We ran DFT-PBEsol on CdGeN2 (space group P3m1) and found that its lowest optical phonon at the zone centre (negative if imaginary) is 81.97 cm⁻¹. We ran DFT (r2SCAN) on a (112̄0) slab of TiSiC₂ (space group P3m1, trigonal) (film thickness 4.9 Å) and found that its electron affinity is 3.74 eV. We ran AM05 on a (112̄0) slab of molybdenum mononitride (space group P6₃/mmc, hexagonal) (film thickness 4.3 Å) and found that its density of states within about 0.2 eV of the Fermi level is 0.455 states/eV per atom. We ran DFT (r2SCAN) on CuSnO₂ (copper tin oxide) (space group P4mm, tetragonal) and found that its density of states within about 0.2 eV of the Fermi level is 0.268 states/eV per atom and its mean Fermi velocity is 4.677 10⁵ m/s. We ran DFT-PBEsol on CoAg (space group P-6m2) and found that its formation energy is 0.46 eV/atom. When a neutral Li vacancy in rock-salt LiBr (space group Fm-3m) (54-atom cell, Br-rich) is calculated with DFT-PBE, the formation energy is 0.76 eV. We ran DFT-PBE on a (0001) slab of alpha-quartz silicon(IV) oxide (space group P3₁21, trigonal) (film thickness 5.5 Å) and found that its electron affinity is 4.99 eV. Experiment gives SiO2 (amorphous) an electron affinity of 0.9 eV (300 K, approximate). We ran SCAN on Ge₂N₂O (space group Cmc2₁, orthorhombic) and found that its hole mass (harmonic mean over directions) is 1.398 m_e. We ran DFT (LDA) on a hafnium-for-bismuth substitution (Hf_Bi) in lithium hexafluorobismuthate (space group R3̄, rhombohedral) (sublattice concentration 1/4) and found that its net spin moment of the cell is 1 μB and its largest spin moment on one atom is 0.106 μB. We ran DFT-PBEsol on a (010) slab of Bi₃SbS₃Te₃ (space group Cm, monoclinic) (film thickness 4.2 Å) and found that its ionization energy is 5.15 eV. We ran PET-OMat-S (machine-learned potential) on the (111) surface of L12 FePd3 (space group Pm-3m) (6.7 Å film) and found that its surface energy is 1.46 J/m2. We ran DFT-PBEsol on the (10-10) surface of Zr2NbN3 (space group P-3m1) (5.5 Å film) and found that its mean distance to the nearest neighbour is 2.077 Å, its distance between the film's outermost nuclei is 4.290 Å and its shortest distance between two atoms is 1.949 Å. When ordered Ba₀.₂Sr₀.₈O (space group Immm, orthorhombic) is calculated with HSE06@PBE, the calculated smallest direct gap is 4.115 eV. When an arsenic-for-tellurium substitution (As_Te) in ordered ZnSe₀.₅Te₀.₅ (space group P4̄m2, tetragonal) (sublattice concentration 1/8) is calculated with DFT-PBE, the lattice constant a is 4.186 Å, the lattice constant c is 5.909 Å, the mean distance from the doped site to its 4 nearest neighbours is 2.422 Å and the change in volume per atom is -1.615 %. When a (001) slab of fcc nickel (film thickness 5.3 Å) is calculated with DFT-PBE, the mean distance to the nearest neighbour is 2.452 Å, the distance between the film's outermost nuclei is 3.415 Å and the shortest distance between two atoms is 2.452 Å. When a sheet of NiClI (space group R3m) (1 layer) is calculated with hybrid DFT (HSE06), the net magnetic moment is 0.67 μB/atom.